DFT results

monoclinic barium bismuth oxide in C2/m, -2% biaxial strain parallel to (001) by HSE12s -> calculated E_gap 1.13 eV
orthorhombic CaMg2CdO4 in Cmmm by r2SCAN -> volume 11.7 Å³/atom
TaWV2Ge2 in P4mm by r2SCAN -> DOS within ~0.4 eV of E_F 0.618 states/eV per atom, Γ-point frequency of the computational cell's topmost phonon branch 334.0 1/cm
Hf3Se2Te4 in P-3m1 by HSE03 -> calculated E_gap 0.00 eV
tetragonal Ni5GeAs in P4/mmm by PBEsol+DMFT -> largest persistent d-electron local moment in the paramagnet 0.061 μ_B, highest instantaneous on-site magnetic moment of the d electrons 0.996 μ_B, quasiparticle mass enhancement 1.367
rhombohedral RaGa2Br6 in R3 by HSE06+D3(BJ) -> average electron effective mass 1.18 mₑ
tetragonal NiAgIn4 in P4/mmm, under 3 GPa pressure by AM05 -> calculated E_gap 0.00 eV
monoclinic Ba2BiTaO6 in C2/m, +1% biaxial strain parallel to (100) by LDA -> strain energy per atom 2.877 meV/atom, average in-plane stress (tensile positive) 2.965 GPa
P2S3 in R-3m by MGGAC -> calculated E_gap 0.30 eV
L12 PdCu3 in Pm-3m by BEEF-vdW (remark: doubtful) -> Fermi velocity averaged over the Fermi surface 6.663 10⁵ m/s
rhombohedral ordered Sc0.5Al0.5N in R-3m, under 16 GPa pressure by CHGNet 0.3.0+D3(BJ) (machine-learned potential) -> volume 9.0 Å³/atom
monoclinic TiSnS3Se in Pm, under 4 GPa pressure by HSE06+D3(BJ) -> DOS within ~0.2 eV of E_F 0.063 states/eV per atom
trigonal TiSi2Se6 in P-31m by vdW-DF2 -> volume 23.4 Å³/atom
monoclinic Zr2GeSiO8 in C2/m by B3PW91 -> calculated E_gap 3.26 eV
rhombohedral GaBAs2 in R3m, under 5 GPa pressure by PBEsol (remark: without LO-TO splitting) -> highest-frequency Γ mode without LO–TO splitting 666 1/cm
CrB-type zirconium monosilicide by HISS (remark: doubtful) -> Fermi velocity averaged over the Fermi surface 5.865 10⁵ m/s
tetragonal Co2PtNi in I4/mmm by rMS-RPBEl -> DOS within ~0.2 eV of E_F 0.734 states/eV per atom, Fermi velocity averaged over the Fermi surface 4.144 10⁵ m/s, spin polarisation of the electronic states near the Fermi level -55.61 %, maximum site-projected spin moment 1.971 μ_B
monoclinic ordered PbSe0.5S1.5 in Pm by PET-OMat-S (machine-learned potential) -> ΔH_f -0.28 eV per atom
tetragonal Y2ScGaN in P4/mmm by PBEsol -> c33 212.7 GPa, c44 74.49 GPa, directionally averaged bare plasma frequency 3.119 eV, ab-plane unscreened plasma frequency 3.161 eV, bare c-axis plasma frequency ω_p,c 3.031 eV, ρ × λ (directional average) 21.26 10⁻¹⁶ Ω m²
CsFeF6 in R-3m by B1WC -> calculated E_gap 3.48 eV
monoclinic MgCdZn2TeS3 in Cm by r2SCAN -> mean clamped-ion dielectric constant 5.552, directionally averaged long-wavelength refractive index 2.356
trigonal Ta2Mo4C3N3 in P3m1 by PBEsol -> lowest q = 0 optical phonon frequency ν_opt (minus sign if imaginary) 62.08 1/cm
tetragonal La2Rh4CuNiB2 in I4/mmm by PBEsol -> ΔH_f -0.51 eV per atom
monoclinic sodium lanthanum titanate in C2/m by SevenNet-0 (machine-learned potential) -> volume 16.3 Å³/atom